Crystal & Symmetry & Theory & r2SCAN Eg w/o SOC [eV] \\
\hline
bismuth magnesium tantalum oxide (BiMgTaO5) & #61 & r2SCAN & 3.58 \\